At the HSE06 level, vanadium zinc aluminum carbide (V₄ZnAlC₂) (P6̄m2, hexagonal) (+3% strain applied along the [11̄00] axis) shows a calculated energy gap of 0.00 eV.

At the HSE06 level, CdZnTeSe (P4/mmm, tetragonal) shows a calculated energy gap of 0.00 eV.

According to evGW0@r²SCAN, MgGe2O5 (P-1) has a calculated energy gap of 5.51 eV.

According to HSE06, cadmium tin oxide (Cd₃SnO) (Pm3̄m, cubic) (in the Ca₃SnO lattice) has a calculated energy gap of 0.00 eV.

At the LAK level, Cd₂Ge₃O₈ (C2/m, monoclinic) (+2.4% strain applied along the [100] axis) shows a calculated energy gap of 2.52 eV.

At the HSE06 level, SrCoCuZn (R3m) shows a calculated energy gap of 0.00 eV.

According to TM, Ca2ScBiO6 (Fm-3m) (on the lattice of Sr2ScBiO6) has a calculated energy gap of 2.28 eV.

According to HSE06, scandium hafnium nitride (Sc₅HfN₆) (C2/m, monoclinic) has a calculated energy gap of 0.00 eV.

According to HSEsol, Au2CdGeS3Se (Cm) has a calculated energy gap of 0.99 eV.

According to optB86b-vdW, intermetallic ScTiCo₂ (P4/mmm, tetragonal) has a calculated energy gap of 0.00 eV.

According to TPSSh, InSH (Pm, monoclinic) (-2% strain applied along the [001] axis) has a calculated energy gap of 2.62 eV.

According to HSE06+D3, C6H3I3 (P212121) (at 3 GPa) has a calculated energy gap of 3.76 eV.

At the HSE06 level, Ga₄BAs₄Sb (R3m, rhombohedral) shows a calculated energy gap of 0.00 eV.

At the r²SCANh level, Rb2PuO2Cl4 (C2/m) shows a calculated energy gap of 2.51 eV.

According to rev-vdW-DF2, SnHgAu₂SSe₃ (Cm, monoclinic) (in the Ag₂HgSnSSe₃ lattice) has a calculated energy gap of 0.00 eV.

At the HSE06 level, intermetallic Rh₅CoAl₆ (Cmmm, orthorhombic) shows a calculated energy gap of 0.00 eV.

At the HSE06+D3(BJ) level, Zr₂Sn₂S₇Se (P3m1, trigonal) shows a calculated energy gap of 1.19 eV.

According to HSE06, TiMoSe₂Te₂ (P3m1, trigonal) (1.5 GPa) has a calculated energy gap of 0.00 eV.

According to vdW-DF2, ZnCu₂GeTe₄ (Aem2, orthorhombic) has a calculated energy gap of 0.00 eV.

According to HSE06, sodium barium cobalt hydride (NaBaCoH₆) (F4̄3m, cubic) has a calculated energy gap of 4.41 eV.

At the HSE06 level, intermetallic TiMo (P4/nmm, tetragonal) shows a calculated energy gap of 0.00 eV.

At the BEEF-vdW level, intermetallic RhCu₆ (R3̄m, rhombohedral) shows a calculated energy gap of 0.00 eV.

At the PBE0 level, K₄Na₂SbBi (P6̄m2, hexagonal) (-2.4% strain applied along the [11̄00] axis) shows a calculated energy gap of 1.19 eV.

According to PBEsol+DMFT, Pd₂TeSeS₂ (P1, triclinic) (ε_biax = -1% in the (001) plane) has a calculated energy gap of 0.81 eV.

According to HSE06, GaAlZn₂Ag₂Te₆ (P1, triclinic) has a calculated energy gap of 1.13 eV.

According to LDA, In₂Te₅(II) has a calculated energy gap of 0.45 eV.

At the PBE0 level, InHgN₃O₆ (R3, rhombohedral) shows a calculated energy gap of 3.54 eV.

At the HSE06 level, beryllium copper lead telluride (BeCu₂PbTe₄) (Fmm2, orthorhombic) shows a calculated energy gap of 0.00 eV.

According to r2SCAN, In₂STe₂ (Imm2, orthorhombic) has a calculated energy gap of 1.51 eV.

At the DD-r²SCANH level, MnCaTeSO₈ (P3m1, trigonal) (in the CaMgTeSO₈ lattice) shows a calculated energy gap of 4.51 eV.

Experiment gives ZnSe (P63mc) a band gap of 2.83 eV (wurtzite, 300 K, direct). According to LDA, wurtzite ZnSe (P6₃mc, hexagonal) has a calculated energy gap of 1.01 eV.

At the PBEsol+DMFT level, chromium molybdenum manganese oxide (Cr₂MoMnO₈) (Cm, monoclinic) shows a calculated energy gap of 0.96 eV.